Simulation summary

Task: estimate the AM05 result for a neutral magnesium interstitial in Mg₁₄InSn (space group P4/mmm) (32-atom cell).
Answer: density of states within about 0.4 eV of the Fermi level 0.407 states/eV per atom

Q: What does HSE06 give for magnesium at the niobium position (5-fold site) in gamma-Nb₄N₃ (5% Mg)?
A: The density of states within about 0.4 eV of the Fermi level is 0.309 states/eV per atom.

Q: What does r²SCAN give for the neutral scandium vacancy in Cu3Au-type ScIr₃ (32-atom cell)?
A: The density of states within about 0.4 eV of the Fermi level is 0.875 states/eV per atom.

Task: estimate the r2SCAN+rVV10 result for the neutral copper vacancy in Ir₄Cu₃O₁₂ (space group Im3̄) (38-atom cell).
Answer: density of states within about 0.4 eV of the Fermi level 0.762 states/eV per atom

Task: estimate the HISS result for arsenic at the sulfur position in Zr₃SSe₄Te (space group P3m1) (1 in 4) (remark: doubtful: the average over energy may be far from the value at the Fermi level itself, and can even change the other way).
Answer: density of states within about 0.4 eV of the Fermi level 0.069 states/eV per atom

Task: estimate the HSEsol result for a neutral nickel antisite on the lanthanum site in MgLa₂Ni₄Ge₃ (space group P4̄m2) (30-atom cell).
Answer: density of states within about 0.4 eV of the Fermi level 0.468 states/eV per atom

Task: estimate the r²SCAN result for rock-salt zirconium carbide (space group Fm3̄m).
Answer: density of states within about 0.4 eV of the Fermi level 0.135 states/eV per atom

Task: estimate the PBEsol result for cadmium at the tin position in IrSn (space group P3̄m1) (1 in 18).
Answer: density of states within about 0.4 eV of the Fermi level 0.461 states/eV per atom